zinc-blende InP in F-43m, Mg on In's site next to P on In's site, charge -1 by r2SCAN -> Bader atomic charge at a single P site (distance to defect centre: 1.2 Å) -0.75 e, Bader atomic charge at a single P site (distance to defect centre: 1.6 Å) -0.02 e, Bader atomic charge at a single P site (distance to defect centre: 2.6 Å) -0.58 e, Bader atomic charge at a single P site (distance to defect centre: 3.0 Å) -0.75 e, Bader atomic charge at a single In site (distance to defect centre: 3.3 Å) 0.82 e, Bader atomic charge at a single P site (distance to defect centre: 3.5 Å) -0.58 e